DFT results

bare α-Al2O3(0001) slab, ordered monolayer of the sulfonic acid C8H18O3S (R-SO3H → RSO3* + H*, R = octyl, H* on a surface anion), 2.56 molecules/nm², 1 per cell
functional: rev-vdW-DF2
remark: this kind of calculation missed its lab check; such changes were mostly too negative
work function shift relative to the uncoated surface, from the vacuum potential step in the absence of band bending: -0.32 eV

bare Mo(110), ordered monolayer of the phosphonic acid C12H27O3P (R-PO(OH)2 → RPO3* + H2, R = dodecyl), 4.77 molecules per nm², 1 per cell
functional: r2SCAN+rVV10 on rev-vdW-DF2 geometries
remark: this kind of calculation missed its lab check; such changes were mostly too negative
coating-induced work function change: -1.28 eV

(-111) face of bare monoclinic HfO2, ordered monolayer of the phosphonic acid C11H23O3P (R-PO(OH)2 → RPO3H* + H*, R = undec-10-enyl, H* on a surface anion), 4.58 molecules/nm², 2 per cell
functional: rev-vdW-DF2
remark: this kind of calculation missed its lab check; such changes were mostly too negative; a proton has passed between the heads, so the equation gives their average form
work function shift relative to the uncoated surface, from the vacuum potential step in the absence of band bending: -1.04 eV

unmodified ruthenium (0001), ordered monolayer of the carboxylic acid C13H23F3O2 (R-COOH → RCOO* + ½ H2, R = 12,12,12-trifluorododecyl), 4.54 molecules/nm², 2 per cell
functional: rev-vdW-DF2
remark: this kind of calculation missed its lab check; such changes were mostly too negative
coating-induced work function change: 0.36 eV

bare W(110), ordered monolayer of the thiol C12H26S (R-SH → RS* + ½ H2, R = dodecyl), 4.04 molecules per nm², 2 per cell
functional: r2SCAN+rVV10 on rev-vdW-DF2 geometries
remark: this kind of calculation missed its lab check; such changes were mostly too negative
coating-induced work function change: -2.19 eV

unmodified copper (111), ordered monolayer of the carboxylic acid C19H38O2 (R-COOH → RCOO* + ½ H2, R = octadecyl), 4.55 molecules/nm², 1 per cell
functional: optB88-vdW on rev-vdW-DF2 geometries
remark: this kind of calculation missed its lab check; such changes were mostly too negative; noisy by about 0.05 eV
coating-induced work function change: -1.10 eV

bare anatase TiO2(101), ordered monolayer of the carboxylic acid C12H24O2 (R-COOH → RCOO* + H*, R = undecyl, H* on a surface anion), 3.45 molecules per nm², 2 per cell
functional: r2SCAN+rVV10 on rev-vdW-DF2 geometries
remark: this kind of calculation missed its lab check; such changes were mostly too negative
work function shift relative to the uncoated surface, from the vacuum potential step in the absence of band bending: -1.04 eV

(001) face of bare monoclinic WO3, ordered monolayer of the phosphonic acid C18H39O3P (R-PO(OH)2 → RPO3H* + H*, R = octadecyl, H* on a surface anion), 1.84 molecules/nm², 1 per cell
functional: rev-vdW-DF2
remark: this kind of calculation missed its lab check; such changes were mostly too negative; protons moved, so the layer isn't quite the equation's product
work function shift relative to the uncoated surface, from the vacuum potential step in the absence of band bending: -1.12 eV

bare TiN(100), ordered monolayer of the carboxylic acid C5H10O2 (R-COOH → RCOO* + ½ H2, R = butyl), 4.48 molecules per nm², 2 per cell
functional: rev-vdW-DF2
remark: this kind of calculation missed its lab check; such changes were mostly too negative
coating-induced work function change: 0.09 eV